DFT results

Crystal & Symmetry & Case & Theory & Remark & Result & measured \\
\hline
CaZr$_{2}$SO$_{8}$ & Cmmm & - & HSE06+BSE & - & lowest direct exciton binding energy 0.647 eV; refractive index at 589 nm including excitonic effects 2.093 & - \\
AgCOBr & Pmn2$_{1}$ & - & HSE06+BSE & - & lowest direct exciton binding energy 1.533 eV; first bright exciton energy E$_{X}$ 2.761 eV; refractive index at 589 nm including excitonic effects 2.118 & - \\
BaC$_{2}$ (barium carbide) & C2/c & - & HSE06+BSE & - & lowest direct exciton binding energy 0.650 eV & - \\
anhydrite (calcium sulfate) & Cmcm & - & HSE06+BSE & - & lowest direct exciton binding energy 1.655 eV; first bright exciton energy E$_{X}$ 7.186 eV; refractive index at 589 nm including excitonic effects 1.715 & refractive index = 1.57 (anhydrite) \\
BaTiP2O8 & P-3m1 & - & HSE06+BSE & - & lowest direct exciton binding energy 1.274 eV; refractive index at 589 nm including excitonic effects 1.936 & - \\
LiN$_{3}$ (lithium azide) & R-3m & - & HSE06+BSE & - & lowest direct exciton binding energy 3.369 eV & - \\
reidite (ZrSiO4) & I41/a & - & HSE06+BSE & - & lowest direct exciton binding energy 0.787 eV; first bright exciton energy E$_{X}$ 5.345 eV; refractive index at 589 nm including excitonic effects 2.115 & ZrSiO4 (zircon, I41/amd): refractive index = 1.92 (at 589 nm, 298 K) \\
scheelite calcium tungstate & - & - & HSE06+BSE & - & lowest direct exciton binding energy 1.419 eV; first bright exciton energy E$_{X}$ 4.479 eV; refractive index at 589 nm including excitonic effects 2.058 & refractive index = 1.92 (tetragonal, anisotropic) \\
GaPO$_{4}$ (gallium phosphate) & I-4 & - & HSE06+BSE & - & lowest direct exciton binding energy 1.421 eV; first bright exciton energy E$_{X}$ 6.068 eV; refractive index at 589 nm including excitonic effects 1.654 & GaPO4 (cristobalite type): refractive index = 1.56 (at 589 nm) \\
CsCaLaBr$_{6}$ & P312 & - & HSE06+BSE & doubtful & lowest direct exciton binding energy 1.916 eV; first bright exciton energy E$_{X}$ 4.178 eV; refractive index at 589 nm including excitonic effects 1.810 & - \\
SnSi5N8 & Pm & - & HSE06+BSE & - & lowest direct exciton binding energy 0.529 eV; first bright exciton energy E$_{X}$ 4.189 eV; refractive index at 589 nm including excitonic effects 2.137 & - \\
Cs$_{2}$AsF$_{5}$ & I4mm & - & G0W0+BSE & - & lowest direct exciton binding energy 2.216 eV; first bright exciton energy E$_{X}$ 5.423 eV; refractive index at 589 nm including excitonic effects 1.521 & - \\
h-BN & P63/mmc & at 8 GPa & HSE06+BSE & - & lowest direct exciton binding energy 0.571 eV; refractive index at 589 nm including excitonic effects 2.266 & BN (3-coordinated, P63/mmc) at ambient pressure: refractive index = 1.952 (at 589 nm, mean over crystal directions); BN (hexagonal, P63/mmc) at ambient pressure: exciton binding energy = 130 meV \\
Mg2SiO4 & Fddd & - & HSE06+BSE & - & lowest direct exciton binding energy 0.648 eV; refractive index at 589 nm including excitonic effects 1.741 & Mg2SiO4 (forsterite): refractive index = 1.65 (at 589 nm, mean of principal indices) \\
CsO$_{4}$Br & F-43m & - & HSE06+BSE & - & lowest direct exciton binding energy 3.678 eV; first bright exciton energy E$_{X}$ 3.913 eV & - \\
Y2SiMoO8 & I-4 & on the lattice of Y2GeMoO8 & HSE06+BSE & - & lowest direct exciton binding energy 0.989 eV; first bright exciton energy E$_{X}$ 2.911 eV; refractive index at 589 nm including excitonic effects 2.114 & - \\
LiZnPS$_{4}$ (lithium zinc thiophosphate) & I-4 & - & HSE06+BSE & - & lowest direct exciton binding energy 0.883 eV; refractive index at 589 nm including excitonic effects 2.352 & - \\
wurtzite beryllium oxide & - & - & HSE06+BSE & - & lowest direct exciton binding energy 0.661 eV; first bright exciton energy E$_{X}$ 8.861 eV; refractive index at 589 nm including excitonic effects 1.792 & exciton binding energy = 175 meV, or 0.175 eV (wurtzite), refractive index = 1.719 (bromellite (wurtzite type), at 589 nm) \\
FeAsF$_{6}$ & R-3 & - & G0W0+BSE & not the ground state & lowest direct exciton binding energy 0.846 eV; first bright exciton energy E$_{X}$ 4.763 eV; refractive index at 589 nm including excitonic effects 1.756 & - \\
Li2TiTeO6 & R3 & - & G0W0+BSE & - & lowest direct exciton binding energy 0.942 eV; first bright exciton energy E$_{X}$ 4.837 eV; refractive index at 589 nm including excitonic effects 2.020 & - \\
FrLi$_{3}$S$_{2}$ & P-3m1 & -1% equibiaxial strain in (10-10) & HSE06+BSE & - & lowest direct exciton binding energy 0.918 eV; refractive index at 589 nm including excitonic effects 2.111 & - \\
BaPbF$_{6}$ (barium hexafluoroplumbate) & R-3 & sheared by +2.25% between the [1-100] and [0001] axes & HSE06+BSE & - & lowest direct exciton binding energy 2.119 eV; first bright exciton energy E$_{X}$ 3.704 eV; refractive index at 589 nm including excitonic effects 1.732 & - \\
TiP$_{2}$O$_{6}$F$_{2}$ & P-3m1 & -0.75% equibiaxial strain in (0001) & HSE06+BSE & - & lowest direct exciton binding energy 1.395 eV; first bright exciton energy E$_{X}$ 3.363 eV; refractive index at 589 nm including excitonic effects 1.839 & - \\
LuSbO$_{4}$ & C2/m & - & HSE06+BSE & doubtful & lowest direct exciton binding energy 0.842 eV; first bright exciton energy E$_{X}$ 3.911 eV; refractive index at 589 nm including excitonic effects 1.888 & - \\